- trigonal ScIn2N3 in P-3m1, no. 164, under biaxial strain of -1% in the (0001) plane: PET-OMat-S+D3(BJ) (machine-learned potential) directionally averaged lattice thermal conductivity κL at 300 K 10.91 W/m·K, phonon thermal conductivity κph in the plane normal to c at 300 K 11.33 W/m·K, c-axis phonon thermal conductivity κph at T = 300 K 10.07 W/m·K, mean phonon thermal conductivity κph at 300 K, excluding phonon-isotope scattering 10.92 W/m·K